Calculated properties

| crystal | space group | functional | result | observed |
|---|---|---|---|---|
| Ca3CuON2 | No. 123 | r2SCAN | mean atomic volume 14.9 Å3/atom | - |
| MnCo3Ga4 | No. 123 | r2SCAN | mean ε2 over 800–2500 nm (interband only, no Drude term) 25 | - |
| YAu3In | No. 59 | r2SCAN | ε_2 at 3 eV excluding the intraband (Drude) term 8.5; ε_2 at 5 eV excluding the intraband (Drude) term 6.7 | - |
| HBO2 | P21/c | r2SCAN+rVV10 | energy above the convex hull 0.0 meV/atom; energy of cohesion 5.62 eV/atom; density 2.17 g/cc | density 2.045 g/cm³ (monoclinic, single crystal) |
| ordered CsCd0.5Zn0.5Cl3 | No. 225 | r2SCAN+rVV10 | average net Bader charge per Cs atom 0.87 e; average net Bader charge per Cd atom 1.24 e; average net Bader charge per Zn atom 1.25 e; average net Bader charge per Cl atom -0.71 e | - |
| CeAsOSe2 | No. 11 | r2SCAN | nearest-neighbour Ce–O distance 2.34 Å; nearest-neighbour As–Se distance 2.41 Å | - |
| Y2In3UTe6 | C2/m | HSE06 | computed minimum direct energy gap 0.38 eV | - |
| SrCuAu4Zn2 | No. 166 | r2SCAN | mean atomic volume 19.2 Å3/atom | - |